Relaxed structures from a DFT study of interstitial C near the interface of Al2O3 on 4H-SiC(0001)

They can include metastable forms and reference structures, such as a clean host or a free molecule. Learned potentials proposed many of the starting structures, and made any amorphous part.

A periodic cell (Al50C76H4O81Si75, charge -1, net moment 1 μB), relaxed in r2SCAN:
286
Lattice="11.0974 0 0 -0.4268 11.0892 0 0.2194 0.2714 24.2736" pbc="T T T"
C 8.193 0.773 0.122
C 10.341 3.064 0.189
C 7.319 3.725 0.215
C 4.296 4.423 0.169
C 6.495 6.638 0.228
C 0.442 8.191 0.219
C 5.591 9.606 0.199
C 0.065 0.03 0.263
C 5.187 1.487 0.337
C 2.258 2.297 0.341
C 3.439 7.487 0.294
C 8.667 8.882 0.279
C 1.308 5.214 0.372
C 9.47 5.959 0.432
C 2.629 10.42 0.401
Si 6.501 0.24 0.811
Si 0.484 1.802 0.805
Si 8.619 2.499 0.776
Si 5.614 3.25 0.842
Si 4.748 6.165 0.767
Si 6.892 8.378 0.811
Si 7.738 5.428 0.9
Si 1.708 6.995 0.87
Si 0.889 9.866 0.915
Si 9.01 10.654 0.86
Si 3.505 1.04 1.025
Si 2.653 4.023 0.979
Si 10.719 4.716 1.042
Si 9.922 7.68 0.994
Si 3.943 9.167 0.958
C 6.477 0.272 2.737
C 0.501 1.768 2.737
C 8.609 2.499 2.72
C 4.743 6.2 2.716
C 6.906 8.412 2.734
C 5.609 3.247 2.755
C 2.625 3.997 2.837
C 7.738 5.449 2.792
C 1.755 6.943 2.784
C 3.907 9.166 2.822
C 0.916 9.897 2.805
C 9.024 10.638 2.764
C 3.485 1.038 2.86
C 10.725 4.714 2.877
C 9.886 7.681 2.853
Si 1.76 0.534 3.42
Si 9.879 1.278 3.379
Si 6.9 2.006 3.364
Si 3.92 2.77 3.443
Si 0.917 3.478 3.44
Si 9.002 4.211 3.427
Si 6.024 4.972 3.391
Si 3.051 5.732 3.413
Si 8.165 7.18 3.413
Si 5.194 7.915 3.385
Si 2.192 8.664 3.428
Si 10.302 9.415 3.429
Si 7.32 10.137 3.388
Si 4.353 10.883 3.431
Si 0.066 6.453 3.462
C 1.759 0.537 5.312
C 9.874 1.282 5.29
C 6.886 2.011 5.279
C 3.906 2.761 5.326
C 0.914 3.485 5.326
C 9.009 4.226 5.318
C 6.024 4.976 5.294
C 3.047 5.72 5.312
C 0.06 6.45 5.341
C 8.16 7.189 5.309
C 5.182 7.923 5.293
C 2.191 8.666 5.321
C 10.298 9.417 5.317
C 7.312 10.141 5.291
C 4.331 10.886 5.317
Si 6.463 0.286 5.922
Si 3.471 1.03 5.931
Si 0.481 1.764 5.938
Si 8.584 2.503 5.927
Si 5.616 3.252 5.926
Si 2.622 3.992 5.94
Si 10.723 4.72 5.943
Si 7.731 5.465 5.93
Si 4.753 6.207 5.935
Si 9.868 7.689 5.935
Si 6.882 8.42 5.931
Si 3.903 9.157 5.935
Si 0.91 9.899 5.939
Si 9.015 10.646 5.923
Si 1.767 6.943 5.952
C 6.448 0.287 7.808
C 3.464 1.032 7.815
C 0.48 1.765 7.824
C 8.573 2.508 7.819
C 5.612 3.258 7.814
C 2.616 3.99 7.827
C 10.719 4.722 7.828
C 7.735 5.473 7.814
C 4.749 6.21 7.826
C 1.762 6.937 7.836
C 9.866 7.694 7.812
C 6.874 8.425 7.82
C 3.892 9.163 7.83
C 0.909 9.893 7.823
C 9.009 10.65 7.809
Si 8.143 0.78 8.445
Si 5.176 1.531 8.432
Si 10.283 2.991 8.443
Si 9.439 5.974 8.45
Si 8.58 8.923 8.448
Si 10.723 11.122 8.444
Si 2.191 2.265 8.452
Si 7.309 3.765 8.467
Si 4.327 4.483 8.453
Si 1.329 5.212 8.464
Si 6.46 6.697 8.467
Si 3.467 7.438 8.466
Si 0.475 8.165 8.457
Si 5.599 9.654 8.47
Si 2.61 10.401 8.459
C 8.117 0.777 10.336
C 5.168 1.546 10.301
C 10.265 2.981 10.324
C 4.319 4.481 10.349
C 9.45 5.993 10.32
C 0.478 8.154 10.35
C 8.571 8.934 10.324
C 10.723 11.11 10.329
C 2.191 2.273 10.36
C 7.307 3.788 10.386
C 1.322 5.198 10.366
C 6.462 6.696 10.355
C 3.454 7.437 10.364
C 5.584 9.653 10.377
C 2.603 10.413 10.361
Si 0.468 1.758 10.911
Si 8.546 2.497 10.906
Si 8.991 10.652 10.924
Si 6.403 0.299 10.983
Si 3.48 1.056 10.958
Si 5.602 3.257 10.955
Si 2.614 3.997 10.96
Si 10.684 4.722 10.95
Si 7.781 5.532 11.043
Si 4.758 6.211 10.961
Si 1.747 6.911 10.971
Si 9.851 7.715 10.968
Si 6.872 8.419 11.005
Si 3.875 9.162 10.97
Si 0.901 9.872 10.958
H 0.493 1.723 12.386
O 10.57 4.674 12.533
H 4.724 6.184 12.453
O 6.184 0.385 12.613
O 3.607 1.138 12.629
O 8.416 2.436 12.562
O 5.557 3.175 12.624
O 2.74 4.017 12.637
O 1.824 6.863 12.632
O 9.74 7.894 12.618
O 6.91 8.287 12.602
O 3.757 9.262 12.617
O 0.875 9.665 12.603
O 9.058 10.744 12.556
O 8.008 5.689 12.676
Al 4.259 10.849 13.488
Al 3.906 2.859 13.622
Al 8.113 7.45 13.577
Al 6.871 2.353 13.747
Al 9.299 4.174 13.655
Al 1.999 8.499 13.68
Al 10.197 9.428 13.709
Al 9.559 1.077 13.752
Al 2.551 5.457 13.922
O 10.289 2.675 14.145
O 10.534 11.158 14.359
O 7.953 1.046 14.609
O 7.689 3.788 14.57
O 8.718 8.92 14.624
O 2.698 10.211 14.563
O 5.063 1.904 14.668
O 2.91 7.138 14.691
O 2.056 1.838 14.783
O 3.874 4.388 14.75
O 0.452 8.636 14.772
Al 1.148 11.198 14.826
O 1.214 4.662 14.939
Al 0.679 2.912 15.041
O 9.686 5.336 15.02
O 5.209 10.388 15.053
O 7.536 6.871 15.227
Al 7.787 5.17 15.708
Al 6.651 11.203 15.774
Al 0.066 5.624 15.909
Al 3.872 9.671 16.021
Al 8.141 8.414 16.231
Al 4.699 1.505 16.349
Al 4.375 4.448 16.45
Al 2.956 7.264 16.438
O 0.605 10.696 16.528
O 10.979 2.456 16.617
Al 0.416 8.666 16.613
O 6.176 4.419 16.692
O 1.081 6.885 16.732
O 4.593 8.104 16.812
O 2.339 8.938 16.773
O 6.381 1.422 16.88
O 7.369 10.052 16.894
O 3.521 11.147 16.95
O 9.728 8.454 17.127
O 3.305 5.69 17.206
O 4.029 2.865 17.252
O 8.699 5.044 17.277
Al 0.255 0.967 17.491
O 0.113 4.873 17.559
Al 6.838 3.007 17.653
Al 9.935 3.617 17.663
O 7.302 7.482 17.725
Al 1.978 10.538 17.773
O 8.502 2.59 17.982
O 1.89 1.162 18.17
Al 1.703 5.541 18.168
Al 5.647 7.854 18.228
Al 8.618 6.45 18.348
O 10.104 0.23 18.5
O 0.585 9.122 18.579
Al 7.148 10.37 18.682
Al 3.132 2.308 18.765
O 2.202 3.947 18.842
O 5.57 9.548 18.924
Al 9.921 9.018 18.98
O 10.519 2.805 19.228
O 2.753 9.997 19.233
O 6.206 3.512 19.328
Al 9.179 1.522 19.38
O 9.833 7.206 19.383
O 4.644 1.26 19.46
O 5.389 6.517 19.528
O 7.399 0.863 19.557
O 1.662 6.623 19.643
O 8.215 9.335 19.581
Al 4.307 10.559 19.675
O 8.155 5.492 19.768
Al 1.817 8.518 19.813
Al 0.925 3.32 19.865
Al 6.484 5.151 19.954
Al 6.016 2.073 20.41
O 2.153 2.196 20.396
O 3.416 8.205 20.628
Al 9.451 6.295 20.919
C 1.892 0.936 21.015
O 10.195 9.601 20.962
O 0.584 4.419 21.13
Al 4.433 6.937 21.064
O 9.67 1.131 21.164
Al 1.508 5.958 21.403
Al 8.496 9.174 21.395
Al 10.786 11.282 21.411
O 1.387 9.096 21.524
O 4.507 10.418 21.459
O 3.433 5.497 21.572
O 8.246 7.39 21.64
O 4.672 2.599 21.663
O 7.325 2.366 21.763
O 6.446 5.167 21.79
O 11.002 6.906 21.767
O 5.732 7.923 21.88
O 9.238 4.741 22.045
O 7.279 10.381 21.96
Al 3.026 9.352 22.084
Al 3.377 1.31 22.175
Al 8.336 0.952 22.359
Al 7.668 3.972 22.518
Al -0.032 8.606 22.524
Al 5.758 9.644 22.494
Al 3.986 4.066 22.581
Al 6.887 6.805 22.566
Al 10.848 4.283 22.721
O 3.515 8.018 23.139
O 9.295 9.041 23.138
O -0.156 11.153 23.124
O 2.756 2.729 23.154
O 1.269 5.264 23.209
O 2.893 10.865 23.206
H 5.411 1.776 23.516
H 9.737 6.307 23.62

A periodic cell (Al50C76H4O81Si75, charge -1, net moment 1 μB), relaxed in r2SCAN:
286
Lattice="11.0974 0 0 -0.4268 11.0892 0 0.2194 0.2714 24.2736" pbc="T T T"
C 8.183 0.778 0.126
C 10.333 3.074 0.194
C 7.316 3.734 0.216
C 4.302 4.443 0.179
C 6.492 6.65 0.225
C 0.437 8.202 0.215
C 5.583 9.617 0.199
C 0.058 0.032 0.253
C 5.186 1.501 0.329
C 2.261 2.32 0.308
C 3.432 7.51 0.298
C 8.658 8.891 0.281
C 2.606 10.46 0.335
C 1.305 5.227 0.377
C 9.468 5.969 0.431
Si 6.497 0.248 0.815
Si 0.482 1.811 0.779
Si 8.614 2.507 0.778
Si 5.616 3.266 0.848
Si 4.747 6.185 0.77
Si 6.888 8.388 0.812
Si 7.736 5.439 0.899
Si 1.7 7.009 0.869
Si 3.928 9.195 0.935
Si 0.882 9.878 0.9
Si 9.003 10.662 0.858
Si 3.496 1.06 1.002
Si 2.652 4.039 0.971
Si 10.715 4.726 1.045
Si 9.917 7.69 0.991
C 6.473 0.283 2.736
C 0.502 1.777 2.72
C 8.606 2.508 2.719
C 4.739 6.214 2.715
C 6.901 8.422 2.732
C 3.482 1.049 2.84
C 5.607 3.257 2.756
C 2.623 4.005 2.829
C 7.735 5.459 2.79
C 1.752 6.953 2.781
C 3.897 9.188 2.804
C 0.919 9.908 2.791
C 9.022 10.648 2.76
C 10.721 4.723 2.878
C 9.883 7.691 2.85
Si 1.758 0.544 3.409
Si 9.879 1.288 3.372
Si 6.898 2.016 3.366
Si 3.917 2.779 3.437
Si 0.915 3.486 3.433
Si 8.999 4.22 3.428
Si 6.021 4.984 3.391
Si 3.047 5.741 3.409
Si 8.162 7.19 3.412
Si 5.186 7.931 3.377
Si 2.189 8.674 3.422
Si 10.301 9.425 3.422
Si 7.318 10.147 3.385
Si 4.349 10.897 3.424
Si 0.062 6.462 3.461
C 1.758 0.545 5.303
C 9.874 1.29 5.284
C 6.884 2.019 5.278
C 3.904 2.768 5.321
C 0.913 3.492 5.32
C 9.007 4.233 5.317
C 6.021 4.984 5.292
C 3.044 5.727 5.308
C 0.058 6.457 5.339
C 8.158 7.197 5.307
C 5.177 7.933 5.285
C 2.188 8.673 5.315
C 10.298 9.425 5.31
C 7.31 10.149 5.287
C 4.327 10.895 5.31
Si 6.46 0.294 5.92
Si 3.468 1.038 5.928
Si 0.48 1.771 5.934
Si 8.582 2.511 5.926
Si 5.614 3.259 5.925
Si 2.619 3.999 5.938
Si 10.721 4.726 5.942
Si 7.728 5.473 5.93
Si 4.75 6.215 5.932
Si 1.765 6.949 5.949
Si 9.866 7.696 5.932
Si 6.878 8.428 5.927
Si 3.899 9.166 5.931
Si 0.908 9.907 5.933
Si 9.014 10.654 5.918
C 6.446 0.292 7.805
C 3.463 1.038 7.811
C 0.479 1.77 7.818
C 8.571 2.513 7.819
C 5.61 3.263 7.814
C 2.615 3.996 7.826
C 10.718 4.727 7.826
C 7.733 5.478 7.815
C 4.747 6.214 7.823
C 1.76 6.941 7.833
C 9.864 7.699 7.809
C 6.871 8.43 7.815
C 3.891 9.168 7.823
C 0.908 9.899 7.816
C 9.007 10.655 7.804
Si 8.14 0.784 8.444
Si 5.175 1.535 8.432
Si 10.282 2.995 8.441
Si 9.438 5.978 8.45
Si 8.577 8.928 8.443
Si 10.722 11.128 8.438
Si 2.189 2.27 8.451
Si 7.307 3.769 8.471
Si 4.325 4.487 8.455
Si 1.328 5.216 8.467
Si 6.458 6.702 8.465
Si 3.465 7.443 8.463
Si 0.474 8.171 8.454
Si 5.597 9.659 8.467
Si 2.61 10.405 8.453
C 8.115 0.779 10.336
C 5.167 1.547 10.302
C 10.264 2.983 10.321
C 9.449 5.995 10.321
C 0.478 8.158 10.345
C 8.569 8.935 10.318
C 10.722 11.114 10.322
C 2.191 2.275 10.359
C 7.306 3.789 10.394
C 4.319 4.482 10.353
C 1.321 5.199 10.373
C 6.459 6.7 10.351
C 3.452 7.438 10.359
C 5.583 9.655 10.372
C 2.604 10.414 10.351
Si 0.467 1.759 10.909
Si 8.548 2.498 10.909
Si 0.902 9.878 10.95
Si 8.991 10.653 10.917
Si 6.4 0.298 10.985
Si 3.478 1.052 10.955
Si 5.6 3.255 10.966
Si 2.615 3.996 10.966
Si 10.68 4.721 10.954
Si 7.778 5.538 11.046
Si 4.757 6.215 10.961
Si 1.746 6.916 10.974
Si 9.852 7.718 10.964
Si 6.87 8.422 11.003
Si 3.874 9.162 10.966
H 0.489 1.722 12.384
O 10.557 4.654 12.536
H 4.726 6.19 12.453
O 9.059 10.736 12.549
O 6.181 0.38 12.615
O 3.599 1.121 12.624
O 8.428 2.431 12.567
O 5.552 3.154 12.637
O 2.746 4.005 12.645
O 1.825 6.872 12.633
O 9.742 7.895 12.612
O 6.91 8.295 12.6
O 3.76 9.254 12.611
O 0.884 9.687 12.591
O 7.993 5.708 12.675
Al 4.26 10.835 13.506
Al 3.889 2.815 13.633
Al 8.109 7.443 13.57
Al 6.872 2.334 13.745
Al 9.322 4.121 13.678
Al 2.007 8.486 13.678
Al 10.183 9.433 13.692
Al 9.55 1.055 13.762
Al 2.552 5.417 13.949
O 10.298 2.636 14.17
O 10.513 11.145 14.373
O 7.936 1.023 14.601
O 7.692 3.77 14.573
O 8.715 8.913 14.619
O 2.71 10.167 14.57
O 5.029 1.837 14.672
O 2.9 7.085 14.72
O 0.46 8.706 14.745
O 2.059 1.772 14.787
O 3.867 4.334 14.781
Al 1.134 11.125 14.819
O 1.223 4.601 14.943
Al 0.694 2.856 15.066
O 9.713 5.26 15.052
O 5.209 10.32 15.057
O 7.575 6.849 15.231
Al 7.834 5.151 15.714
Al 6.632 11.175 15.764
Al 0.099 5.555 15.951
Al 3.864 9.594 16.026
Al 8.149 8.406 16.228
Al 4.658 1.458 16.365
Al 4.36 4.38 16.483
Al 2.853 7.181 16.483
O 0.61 10.668 16.538
O 0.986 6.912 16.631
Al 0.39 8.648 16.58
O 11.018 2.431 16.66
O 6.169 4.391 16.698
O 4.546 8.008 16.841
O 2.323 8.891 16.792
O 6.35 1.379 16.863
O 7.37 10.036 16.885
O 3.521 11.079 16.963
O 9.72 8.48 17.14
O 4.004 2.807 17.309
O 8.76 5.061 17.296
O 3.217 5.572 17.271
Al 0.286 0.93 17.503
Al 6.837 2.96 17.613
O 0.238 4.788 17.6
Al 9.937 3.615 17.678
O 7.307 7.466 17.72
O 8.504 2.538 17.847
Al 1.974 10.471 17.789
O 1.909 1.1 18.221
Al 5.65 7.817 18.216
Al 1.788 5.267 18.376
Al 8.632 6.461 18.362
O 10.119 0.247 18.517
O 0.597 9.11 18.601
Al 7.163 10.357 18.664
Al 3.198 2.131 18.892
O 5.594 9.51 18.919
Al 9.932 9.012 18.989
O 2.226 3.683 19.174
O 10.323 2.946 19.306
O 6.267 3.5 19.304
O 2.774 9.979 19.256
O 4.806 1.212 19.416
Al 9.164 1.534 19.358
O 9.854 7.205 19.39
O 7.43 0.86 19.533
O 5.385 6.488 19.517
O 8.221 9.326 19.577
O 1.701 6.548 19.665
Al 4.345 10.524 19.663
O 8.159 5.511 19.78
Al 1.821 8.49 19.816
Al 6.5 5.135 19.944
Al 0.769 3.106 20.067
Al 6.108 2.065 20.373
O 2.693 1.344 20.647
O 3.404 8.184 20.646
C 1.284 1.415 20.768
Al 9.47 6.296 20.926
Al 4.444 6.925 21.043
O 10.176 9.575 20.974
O 0.553 4.444 21.144
O 9.591 1.088 21.174
Al 1.505 5.942 21.432
Al 8.474 9.164 21.392
Al 10.687 11.267 21.429
O 1.383 9.152 21.502
O 4.501 10.418 21.46
O 4.768 2.681 21.642
O 3.447 5.516 21.599
O 8.249 7.384 21.644
O 7.338 2.365 21.767
O 6.436 5.16 21.789
O 11.022 6.933 21.774
O 5.728 7.907 21.873
O 7.248 10.362 21.959
O 9.227 4.76 22.066
Al 3.019 9.369 22.065
Al 3.544 1.416 22.169
Al 8.299 0.934 22.372
Al 7.669 3.972 22.519
Al -0.033 8.643 22.519
Al 5.739 9.62 22.502
Al 4.056 4.121 22.583
Al 6.89 6.797 22.563
Al 10.837 4.286 22.731
O 2.802 2.755 23.119
O 9.276 9.05 23.141
O 2.831 10.959 23.116
O -0.117 11.089 23.123
O 1.264 5.264 23.221
O 3.526 8.081 23.152
H 5.454 1.798 23.508
H 9.737 6.317 23.619

A periodic cell (Al50C76H4O81Si75, charge -1, net moment 1 μB), relaxed in r2SCAN:
286
Lattice="11.0974 0 0 -0.4268 11.0892 0 0.2194 0.2714 24.2736" pbc="T T T"
C 8.177 0.776 0.095
C 4.282 4.462 0.148
C 0.074 0.025 0.192
C 10.328 3.083 0.189
C 7.304 3.733 0.211
C 6.472 6.663 0.179
C 0.44 8.217 0.189
C 5.581 9.625 0.225
C 5.172 1.52 0.323
C 2.246 2.35 0.337
C 3.441 7.573 0.268
C 8.652 8.888 0.266
C 1.295 5.247 0.371
C 9.456 5.974 0.417
C 2.595 10.507 0.411
Si 4.734 6.208 0.733
Si 6.485 0.262 0.794
Si 0.478 1.817 0.764
Si 8.608 2.508 0.76
Si 5.596 3.277 0.828
Si 1.708 7.032 0.828
Si 6.878 8.398 0.8
Si 9.008 10.666 0.813
Si 7.721 5.448 0.869
Si 0.877 9.895 0.917
Si 3.498 1.103 1.023
Si 2.644 4.064 0.976
Si 10.706 4.735 1.033
Si 9.912 7.695 0.975
Si 3.926 9.234 0.96
C 6.47 0.302 2.727
C 0.496 1.782 2.711
C 8.602 2.517 2.707
C 5.598 3.276 2.747
C 4.732 6.236 2.694
C 6.902 8.43 2.725
C 9.026 10.658 2.732
C 2.62 4.028 2.833
C 7.728 5.473 2.77
C 1.76 6.975 2.756
C 9.886 7.702 2.837
C 3.895 9.214 2.825
C 0.909 9.918 2.801
C 3.48 1.077 2.863
C 10.719 4.737 2.868
Si 1.757 0.559 3.41
Si 9.875 1.296 3.359
Si 6.893 2.032 3.353
Si 3.914 2.802 3.442
Si 0.911 3.497 3.422
Si 8.995 4.233 3.41
Si 6.015 5.002 3.373
Si 3.047 5.763 3.4
Si 0.068 6.476 3.443
Si 8.161 7.2 3.399
Si 5.185 7.949 3.37
Si 2.189 8.692 3.422
Si 10.296 9.437 3.416
Si 7.317 10.161 3.365
Si 4.349 10.922 3.43
C 1.758 0.558 5.306
C 9.874 1.3 5.277
C 6.883 2.034 5.272
C 3.904 2.787 5.326
C 0.913 3.503 5.314
C 9.006 4.246 5.306
C 6.021 5.001 5.283
C 3.045 5.745 5.304
C 0.063 6.471 5.328
C 8.161 7.208 5.299
C 5.179 7.947 5.284
C 2.189 8.687 5.317
C 10.296 9.437 5.308
C 7.312 10.163 5.277
C 4.33 10.912 5.317
Si 6.464 0.308 5.915
Si 3.47 1.054 5.927
Si 0.48 1.783 5.928
Si 8.583 2.523 5.915
Si 5.616 3.276 5.919
Si 2.619 4.015 5.932
Si 10.723 4.739 5.93
Si 7.73 5.486 5.92
Si 4.752 6.231 5.926
Si 1.767 6.965 5.946
Si 9.869 7.708 5.925
Si 6.882 8.442 5.918
Si 3.902 9.181 5.929
Si 0.908 9.92 5.931
Si 9.014 10.666 5.913
C 6.452 0.303 7.805
C 3.467 1.051 7.814
C 0.483 1.782 7.817
C 8.576 2.524 7.813
C 5.615 3.276 7.812
C 2.617 4.01 7.824
C 10.722 4.74 7.82
C 7.738 5.49 7.808
C 4.751 6.228 7.822
C 1.764 6.955 7.835
C 9.87 7.71 7.807
C 6.876 8.443 7.813
C 3.895 9.181 7.828
C 0.912 9.911 7.819
C 9.011 10.666 7.804
Si 8.146 0.795 8.441
Si 5.181 1.546 8.429
Si 2.193 2.283 8.447
Si 10.287 3.007 8.435
Si 4.33 4.501 8.447
Si 9.444 5.99 8.445
Si 8.583 8.937 8.442
Si 10.726 11.139 8.438
Si 7.315 3.781 8.46
Si 1.332 5.229 8.463
Si 6.463 6.715 8.46
Si 3.47 7.457 8.465
Si 0.478 8.184 8.455
Si 5.602 9.67 8.468
Si 2.614 10.418 8.456
C 8.123 0.786 10.338
C 5.176 1.556 10.304
C 10.272 2.992 10.318
C 4.328 4.493 10.349
C 9.458 6.005 10.32
C 8.577 8.942 10.322
C 10.729 11.123 10.326
C 2.197 2.287 10.359
C 7.319 3.799 10.385
C 1.329 5.212 10.372
C 6.468 6.709 10.35
C 3.46 7.453 10.368
C 0.484 8.17 10.352
C 5.59 9.665 10.383
C 2.611 10.427 10.361
Si 0.475 1.769 10.908
Si 8.558 2.505 10.901
Si 5.616 3.268 10.944
Si 10.689 4.73 10.95
Si 8.999 10.659 10.916
Si 6.408 0.308 10.991
Si 3.484 1.068 10.959
Si 2.623 4.008 10.958
Si 7.787 5.545 11.042
Si 4.766 6.226 10.959
Si 1.752 6.927 10.976
Si 9.86 7.726 10.969
Si 6.879 8.428 11.01
Si 3.881 9.178 10.979
Si 0.91 9.889 10.962
H 0.501 1.727 12.384
O 10.573 4.659 12.532
H 4.737 6.195 12.452
O 6.19 0.393 12.629
O 3.612 1.151 12.634
O 8.438 2.429 12.562
O 5.588 3.176 12.621
O 2.766 4.016 12.64
O 1.831 6.882 12.639
O 9.753 7.898 12.624
O 6.921 8.292 12.609
O 3.761 9.285 12.632
O 0.897 9.695 12.609
O 9.069 10.731 12.552
O 8.001 5.706 12.674
Al 4.254 10.871 13.524
Al 3.975 2.873 13.586
Al 8.111 7.423 13.582
Al 6.897 2.321 13.735
Al 9.344 4.107 13.669
Al 2.023 8.494 13.687
Al 10.161 9.431 13.707
Al 9.559 1.046 13.763
Al 2.547 5.418 13.948
O 10.317 2.622 14.15
O 10.472 11.12 14.421
O 7.952 1.017 14.609
O 5.057 1.86 14.65
O 7.717 3.753 14.573
O 8.712 8.883 14.64
O 2.721 10.144 14.637
O 2.873 7.085 14.736
O 3.911 4.363 14.753
O 0.487 8.782 14.789
O 2.023 1.68 14.871
Al 1.089 11.045 14.875
O 1.247 4.559 14.957
O 9.739 5.239 15.046
Al 0.698 2.808 15.07
O 5.167 10.424 15.148
O 7.593 6.814 15.248
Al 7.886 5.12 15.723
Al 6.682 11.171 15.795
Al 0.114 5.505 15.972
Al 3.846 9.589 16.087
Al 4.698 1.361 16.308
Al 8.142 8.379 16.258
Al 4.418 4.372 16.445
Al 2.853 7.158 16.502
O 10.972 2.405 16.649
O 0.979 6.896 16.611
Al 0.364 8.613 16.617
O 0.584 10.674 16.624
O 6.212 4.345 16.726
O 4.549 7.981 16.764
O 6.372 1.361 16.883
O 2.335 8.881 16.935
O 7.418 10.029 16.895
O 3.476 11.062 17.094
O 4.016 2.762 17.191
O 9.715 8.45 17.172
O 8.825 5.042 17.301
O 3.23 5.522 17.27
Al 0.237 0.956 17.563
O 0.3 4.722 17.617
Al 6.854 2.913 17.668
Al 9.99 3.576 17.747
O 7.26 7.463 17.738
Al 1.885 10.462 17.871
O 8.527 2.563 18.007
Al 5.547 7.781 18.233
O 1.847 1.115 18.372
Al 1.837 5.158 18.401
Al 8.571 6.427 18.373
O 0.614 9.021 18.62
O 9.697 11.262 18.56
Al 3.265 2.133 18.685
Al 7.17 10.318 18.684
O 5.58 9.534 18.825
Al 9.933 8.951 19.046
O 2.309 3.582 19.226
O 10.532 2.724 19.284
O 6.173 3.39 19.312
Al 9.16 1.451 19.423
O 5.419 6.319 19.413
O 9.801 7.145 19.407
O 7.399 0.805 19.549
O 4.636 1.107 19.451
O 1.637 6.422 19.647
O 8.239 9.312 19.623
O 2.473 10.243 19.616
O 3.634 8.111 19.67
Al 1.842 8.233 19.705
Al 4.287 10.353 19.704
O 8.132 5.405 19.758
Al 6.478 5.012 19.947
Al 0.871 3.068 20.185
Al 5.912 2.003 20.43
C 1.812 10.943 20.737
Al 4.354 6.933 20.753
Al 9.371 6.216 20.935
O 10.28 9.482 20.996
O 0.537 4.481 21.112
O 9.623 0.963 21.181
Al -0.184 11.297 21.338
O 1.171 1.877 21.394
Al 8.478 9.127 21.433
O 4.422 10.171 21.44
O 4.411 2.654 21.467
Al 1.419 6.041 21.477
O 1.661 8.383 21.52
O 3.383 5.634 21.565
O 8.158 7.333 21.63
O 5.595 7.755 21.75
O 7.198 2.257 21.783
O 6.405 5.034 21.773
O 10.845 6.83 21.823
Al 2.893 1.439 21.982
O 9.184 4.639 22.035
O 7.153 10.234 21.988
Al 2.81 9.643 22.185
Al 8.241 0.816 22.336
Al 7.628 3.873 22.523
Al 3.952 4.138 22.535
Al 6.777 6.711 22.503
Al -0.057 8.538 22.489
Al 5.58 9.428 22.555
Al 10.825 4.268 22.706
O 9.27 9.014 23.129
O -0.023 11.001 23.065
O 2.762 2.822 23.176
O 1.253 5.28 23.213
O 3.703 8.438 23.179
O 2.752 11.1 23.221
H 5.313 1.78 23.504
H 9.729 6.313 23.604
